Simulation summary

- intermetallic Mg6In8Ga (space group R-3, #148): GGA-PBEsol density of states within about 0.4 eV of the Fermi level 0.401 states/eV per atom
- intermetallic Rh3Ni (space group I4/mmm, #139), V_{Rh}^{0} (site 1 of 2), 32-atom simulation cell: HISS density of states within about 0.4 eV of the Fermi level 0.492 states/eV per atom, spin polarisation near the Fermi level -22.60 %, largest spin moment on one atom 1.383 μB
- HgPb3Te4 (mercury lead telluride) (space group Pm-3m, #221): LDA (remark: doubtful) density of states within about 0.4 eV of the Fermi level 0.349 states/eV per atom
- Mg4Ta3TiN8 (magnesium tantalum titanium nitride) (space group R-3m, #166), V_{Mg}^{0} (site 1 of 2), 32-atom simulation cell: r²SCAN density of states within about 0.4 eV of the Fermi level 0.237 states/eV per atom
- WC-type niobium nitride (space group P-6m2, #187), Mo_{Nb}, substituted fraction x = 1/18: r²SCAN density of states within about 0.4 eV of the Fermi level 0.085 states/eV per atom
- Mg4Sc5Ni (space group P4/mmm), Cd substituting for Mg (site 1 of 2), 25% Cd: HSE06 density of states within about 0.4 eV of the Fermi level 0.533 states/eV per atom
- CoNi6Ge4 (cobalt nickel germanide) (space group P3m1, #156), V_{Ge}^{0} (next to 10 Ni), 33-atom simulation cell: rev-vdW-DF2 density of states within about 0.4 eV of the Fermi level 0.726 states/eV per atom
- PtAl4Si (space group P4/mmm): BLYP density of states within about 0.4 eV of the Fermi level 0.303 states/eV per atom
- C4 Hf5 N1 (space group C2/m, #12), Zr_{Hf} (site 1 of 3), substituted fraction x = 1/15: GGA-PBEsol density of states within about 0.4 eV of the Fermi level 0.163 states/eV per atom
- YZn2Al2 (space group I4/mmm), In substituting for Al, 25% In: HSE06 density of states within about 0.4 eV of the Fermi level 0.217 states/eV per atom
- C5 Si4 W1 (space group P3m1, #156): mBEEF density of states within about 0.4 eV of the Fermi level 0.191 states/eV per atom
- Th2Al2C3 (thorium aluminum carbide) (space group Pnnm, #58): r²SCAN density of states within about 0.4 eV of the Fermi level 0.132 states/eV per atom
- intermetallic MgSc2In (space group Cmcm, #63), Sc_{In}^{0}, 32-atom simulation cell: GGA-PBEsol density of states within about 0.4 eV of the Fermi level 0.968 states/eV per atom
- intermetallic TiCo2Al2 (space group I4/mmm, #139), Zr_{Ti}, substituted fraction x = 1/5: HSE06 (remark: doubtful: it relaxed to a cell whose proportions differ from the given one's by over 8%) density of states within about 0.4 eV of the Fermi level 0.346 states/eV per atom, spin polarisation near the Fermi level -11.99 %, net spin moment of the cell 20.19 μB, largest spin moment on one atom 1.846 μB
- intermetallic Sr5In3 (space group Fmmm, #69), La_{Sr} (8-fold site), substituted fraction x = 1/20: GGA-PBEsol density of states within about 0.4 eV of the Fermi level 1.105 states/eV per atom
- SrPd2SnAs (strontium palladium tin arsenide) (space group Fmm2, #42): optB88-vdW density of states within about 0.4 eV of the Fermi level 0.462 states/eV per atom